A neutral Si-on-W antisite in tetragonal WSi2 (I4/mmm) (27-atom cell, Si-rich) was studied in revPBE (remark: doubtful: it includes the strain energy of another functional's geometry), where its formation energy equals 3.79 eV.